First-principles data

Within ωB97X-D3(BJ), the transition state of the gas-phase reaction RuCp2 + Si(NH2)4 → Ru(NH2)Cp + Si(NH2)3(cyclo[CHCHCHCHCH]) (singlet path, step 2 of 2; second reactant: a molecular model of an amino group; surface modeled: silicon nitride) (remark: another of the model's groups binds in the highest saddle, which may lie too low) is found to have a r(Si–C) for the bond made in the reaction of 1.92 angstrom and a Mayer bond index of the Si-C bond that the reaction creates of 0.84.
the post-reactive complex for Al(CH3)2Cl + SiH2Cl2 → Al(CH3)Cl2 + SiH2ClCH3 (ligand exchange, gas phase) (in the singlet electronic state) was studied in ωB97X-D3(BJ), where its r(Si–C) for the bond made in the reaction equals 1.84 angstrom and its Mayer bond index of the Si-C bond that the reaction creates equals 1.17.
gaseous SiMe2(NEt2)⁻ (singlet, anion of: (diethylamido)dimethylsilicon) was studied in ωB97X-D3(BJ), where its distance from central Si to ligand C equals 1.948 angstrom, its Si-N internuclear distance equals 1.816 angstrom, its C–Si–C interatomic angle equals 96 degrees, its smallest C–Si–N bond angle equals 100 degrees and its largest carbon–silicon–nitrogen bond angle equals 102 degrees.
the first transition state in the aqueous cleavage of the Si-C bond of Si(OH)2F-CH2SiH3 (a cluster model of SiC or SiCO) by acid hydrolysis with H3O⁺ (3 further explicit waters, etchant at 1 mol/L, direct path with no adduct; at this point: H transfer) was studied in B3LYP-D4/C-PCM, where its silicon–carbon separation along the bond to the leaving group equals 1.908 angstrom and its imaginary frequency (absolute value) equals 1012 cm-1.
the first transition state in the aqueous cleavage of the Si-C bond of Si(OH)3-CH2SiH3 (a cluster model of SiC or SiCO) by OH⁻ (3 further explicit waters, etchant at 1 mol/L, associative path; at this point: Si-O forms) was studied in B3LYP-D4/C-PCM, where its silicon–carbon separation along the bond to the leaving group equals 1.866 angstrom, its imaginary frequency (absolute value) equals 177 cm-1, its forming Si–O bond distance equals 2.392 angstrom and its bond angle between the attacking and departing groups equals 83 degrees.
Within B3LYP-D4/C-PCM, the first transition state in the aqueous cleavage of the Si-C bond of Si(OH)3-CH3 (a cluster model of a low-k organosilicate) by OH⁻ with N(CH3)4⁺ (3 further explicit waters, etchant at 1 mol/L, its parts already together, associative path; at this point: Si-O forms) is found to have a silicon–carbon separation along the bond to the leaving group of 1.866 angstrom, an imaginary frequency (absolute value) of 187 cm-1, a forming Si–O bond distance of 2.336 angstrom and a bond angle between the attacking and departing groups of 83 degrees.
Within ωB97X-D3(BJ), gaseous SiMe2(NHtBu) (name: (tert-butylamido)dimethylsilicon) is found to have a distance from central Si to ligand C of 1.882 angstrom, a Si-N internuclear distance of 1.735 angstrom, a C–Si–C interatomic angle of 109 degrees, a smallest C–Si–N bond angle of 105 degrees and a largest carbon–silicon–nitrogen bond angle of 113 degrees.
Within B3LYP-D4/C-PCM, the second transition state in the aqueous cleavage of the Si-C bond of SiF3-CH3 (a cluster model of a low-k organosilicate) by water (2 further explicit waters, in pure water, associative path; at this point: H transfer) is found to have a silicon–carbon separation along the bond to the leaving group of 1.846 angstrom and an imaginary frequency (absolute value) of 72 cm-1.
Within B3LYP-D4/C-PCM, the first intermediate in the aqueous cleavage of the Si-C bond of SiF3-CH3 (a cluster model of a low-k organosilicate) by water (4 further explicit waters, in pure water, associative path; at this point: adduct) is found to have a silicon–carbon separation along the bond to the leaving group of 1.853 angstrom, a d(Si–O) of the new bond of 1.906 angstrom and an angle θ between the newly formed bond and the bond to the leaving group (LG) of 90 degrees.
Within B3LYP-D4/C-PCM, the first transition state in the aqueous cleavage of the Si-C bond of Si(OH)3-CH2SiH3 (a cluster model of SiC or SiCO) by F⁻ (2 further explicit waters, etchant at 1 mol/L, associative path; at this point: Si-F forms) is found to have a silicon–carbon separation along the bond to the leaving group of 1.859 angstrom, an imaginary frequency (absolute value) of 159 cm-1, a forming Si–F bond distance of 2.268 angstrom and a bond angle between the attacking and departing groups of 85 degrees.
gaseous Si(CF3)Cl3⁻ (doublet, anion of: trichloro(trifluoromethyl)silane) was studied in ωB97X-D3(BJ), where its Si-C internuclear distance equals 1.974 angstrom, its minimum center–ligand bond length r(Si–Cl) equals 2.104 angstrom, its longest Si–Cl distance from the central atom to a ligand equals 2.233 angstrom, its smallest C–Si–Cl bond angle equals 94 degrees, its largest carbon–silicon–chlorine bond angle equals 100 degrees and its smallest chlorine–silicon–chlorine angle equals 100 degrees.
Within B3LYP-D4/C-PCM, the first transition state in the aqueous oxidation of the Si-C bond of Si(OH)3-CH2SiH3 (a cluster model of SiC or SiCO) by H2SO5 (3 further explicit waters, etchant at 1 mol/L, its parts already together, multistep oxidation; at this point: Si-O forms and 2 H transfers) is found to have a silicon–carbon separation along the bond to the leaving group of 1.845 angstrom, an imaginary frequency (absolute value) of 78 cm-1, a forming Si–O bond distance of 2.316 angstrom and a bond angle between the attacking and departing groups of 82 degrees.
the intermediate in the aqueous cleavage of the Si-C bond of Si(OH)3-C(SiH3)3 (a cluster model of SiC or SiCO) by F⁻ (3 further explicit waters, etchant at 1 mol/L, associative path; at this point: adduct) was studied in B3LYP-D4/C-PCM, where its silicon–carbon separation along the bond to the leaving group equals 1.912 angstrom, its d(Si–F) of the new bond equals 1.782 angstrom and its angle θ between the newly formed bond and the bond to the leaving group (LG) equals 91 degrees.
Within ωB97X-D3(BJ), the gas-phase ligand exchange Si(CH3)3(N(CH3)2) + SiH3N(CH3)2 → Si(CH3)2(N(CH3)2)2 + SiH3CH3 is found to have an internuclear separation of the reacting Si–C bond in the first reactant of 1.87 angstrom, a Mayer bond order of the first reactant's reacting silicon–carbon bond of 1.13, a first reactant's Hirshfeld charge on silicon of 0.41 e, a length of the silicon–nitrogen bond that reacts in the second reactant of 1.72 angstrom, a Si–N Mayer bond order in the second reactant (reacting bond) of 1.11 and a q(Si) (Hirshfeld, second reactant) of 0.34 e.
the first transition state in the aqueous cleavage of the Si-C bond of SiF-CH2 at a corner of the cage Si4(CH2)6, whose other corners bear H (a cluster model of SiC) by water (3 further explicit waters, in pure water, associative path; at this point: Si-O forms) was studied in B3LYP-D4/C-PCM, where its silicon–carbon separation along the bond to the leaving group equals 1.940 angstrom, its imaginary frequency (absolute value) equals 59 cm-1, its forming Si–O bond distance equals 1.960 angstrom and its bond angle between the attacking and departing groups equals 84 degrees.
Within B3LYP-D4/C-PCM, the second transition state in the aqueous cleavage of the Si-C bond of SiF3-CH3 (a cluster model of a low-k organosilicate) by F⁻ (3 further explicit waters, etchant at 1 mol/L, associative path; at this point: Si-C breaks and H transfer) is found to have a silicon–carbon separation along the bond to the leaving group of 2.161 angstrom and an imaginary frequency (absolute value) of 1514 cm-1.
the intermediate in the aqueous cleavage of the Si-C bond of Si(CH2SiH3)F2-CH2SiH3 (a cluster model of SiC or SiCO) by HF2⁻ (3 further explicit waters, etchant at 1 mol/L, associative path; at this point: adduct) was studied in B3LYP-D4/C-PCM, where its silicon–carbon separation along the bond to the leaving group equals 1.873 angstrom.
the transition state of the gas-phase reaction CoCp(CO)2 + SiH(NH2)3 → CoH(CO)2 + Si(NH2)3(cyclo[CHCHCHCHCH]) (triplet path; second reactant: a molecular model of a hydride on nitride; surface modeled: silicon nitride) was studied in ωB97X-D3(BJ) (remark: another of the model's groups binds in the highest saddle, which may lie too low), where its forming Si–C bond length equals 2.28 angstrom and its Mayer bond order of the forming Si-C bond equals 0.47.
Within B3LYP-D4/C-PCM, the intermediate in the aqueous cleavage of the Si-C bond of Si(OH)3-CH2SiH3 (a cluster model of SiC or SiCO) by F⁻ (3 further explicit waters, etchant at 1 mol/L, associative path; at this point: adduct) is found to have a silicon–carbon separation along the bond to the leaving group of 1.885 angstrom, a d(Si–F) of the new bond of 1.790 angstrom and an angle θ between the newly formed bond and the bond to the leaving group (LG) of 90 degrees.
the initial intermediate in aqueous-phase Si–C bond breaking by HF in the Si(NH2)3–CH2SiH3 cluster model of SiCN (3 further explicit waters, etchant at 1 mol/L, associative path; at this point: adduct) was studied in B3LYP-D4/C-PCM, where its silicon–carbon separation along the bond to the leaving group equals 1.881 angstrom, its d(Si–F) of the new bond equals 1.741 angstrom and its angle θ between the newly formed bond and the bond to the leaving group (LG) equals 95 degrees.
Within PBE0-D3(BJ), gaseous Si(CH2SiMe3)(NMe2)3 is found to have a Si-C bond length (central atom to ligand) of 1.867 angstrom, a Si-N bond length (central atom to ligand) of 1.729 angstrom, a central Si atomic charge from intrinsic atomic orbitals of 1.41 e and a net Bader charge on the Si center of 3.08 e.
the first transition state in the aqueous cleavage of the Si-C bond of Si(OH)3-CH2Cl (a cluster model of a low-k film, as made or after a plasma) by HF2⁻ (3 further explicit waters, etchant at 1 mol/L, associative path; at this point: Si-F forms and H transfer) was studied in B3LYP-D4/C-PCM, where its silicon–carbon separation along the bond to the leaving group equals 1.894 angstrom, its imaginary frequency (absolute value) equals 105 cm-1, its forming Si–F bond distance equals 2.167 angstrom and its bond angle between the attacking and departing groups equals 78 degrees.
the gas-phase ligand exchange SiH2I2 + Al(C2H5)3 → SiHI2CH2CH3 + AlH(C2H5)2 was studied in ωB97X-D3(BJ), where its r(Si–C) for the bond formed in the first product equals 1.86 angstrom, its Si–C Mayer bond order in the first product (new bond) equals 1.11, its partial atomic charge (Hirshfeld) on Si in product 1 equals 0.27 e, its new Al–H bond length in the second product equals 1.60 angstrom, its BO_Mayer(Al–H) of the new bond in product 2 equals 0.95 and its charge on the aluminum centre in the second product by Hirshfeld partitioning equals 0.54 e.
the Al(CH3)3 + Si(NH2)4 → Al(CH3)2(NH2) + Si(CH3)(NH2)3 transition state (gas phase) (singlet path; second reactant: a molecular model of an amino group; surface modeled: silicon nitride) was studied in ωB97X-D3(BJ), where its forming Si–C bond length equals 2.35 angstrom and its Mayer bond order of the forming Si-C bond equals 0.44.
the intermediate in the aqueous cleavage of the Si-C bond of Si(OH)3-CH2Cl (a cluster model of a low-k film, as made or after a plasma) by HF2⁻ (3 further explicit waters, etchant at 1 mol/L, associative path; at this point: adduct) was studied in B3LYP-D4/C-PCM, where its silicon–carbon separation along the bond to the leaving group equals 1.906 angstrom, its d(Si–F) of the new bond equals 1.734 angstrom and its angle θ between the newly formed bond and the bond to the leaving group (LG) equals 87 degrees.
the TS of the ligand exchange Ni(CH2CHCH2)2(g) + Si2H6(g) → NiH(CH2CHCH2)(g) + CH2CHCH2SiH2SiH3(g) (on the singlet potential energy surface) was studied in ωB97X-D3(BJ), where its forming Si–C bond length equals 2.11 angstrom and its Mayer bond order of the forming Si-C bond equals 0.72.
the transition state of the gas-phase reaction RuCp2 + SiCl(OSiH3)3 → RuCpCl + Si(OSiH3)3(cyclo[CHCHCHCHCH]) (singlet path; second reactant: a molecular model of a chloride; surface modeled: silica) was studied in ωB97X-D3(BJ), where its forming Si–C bond length equals 1.93 angstrom and its Mayer bond order of the forming Si-C bond equals 0.86.
gaseous SiMeF3 (name: trifluoro(methyl)silane) was studied in ωB97X-D3(BJ), where its Si-C internuclear distance equals 1.831 angstrom, its distance from central Si to ligand F equals 1.585 angstrom, its ∠C–Si–F equals 112 degrees and its F–Si–F interatomic angle equals 107 degrees.
the second intermediate in the aqueous cleavage of the Si-C bond of SiF3-CH(SiH3)2 (a cluster model of SiC or SiCO) by HF2⁻ (3 further explicit waters, etchant at 1 mol/L, associative path; at this point: adduct) was studied in B3LYP-D4/C-PCM, where its silicon–carbon separation along the bond to the leaving group equals 1.946 angstrom.
the second transition state in the aqueous cleavage of the Si-C bond of Si(OH)3-C2H5 (a cluster model of a low-k film, as made or after a plasma) by HF (3 further explicit waters, etchant at 1 mol/L, associative path; at this point: Si-C breaks and H transfer) was studied in B3LYP-D4/C-PCM, where its silicon–carbon separation along the bond to the leaving group equals 2.140 angstrom and its imaginary frequency (absolute value) equals 1332 cm-1.
gaseous SiMeEt (name: ethyl(methyl)silicon) was studied in ωB97X-D3(BJ), where its distance from central Si to ligand C equals 1.897 angstrom and its C–Si–C interatomic angle equals 98 degrees.
Within B3LYP-D4/C-PCM, the second transition state in the aqueous cleavage of the Si-C bond of Si(OH)3-CH=CH2 (a cluster model of a low-k film, as made or after a plasma) by HF2⁻ (3 further explicit waters, etchant at 1 mol/L, associative path; at this point: Si-C breaks and H transfer) is found to have a silicon–carbon separation along the bond to the leaving group of 2.216 angstrom and an imaginary frequency (absolute value) of 912 cm-1.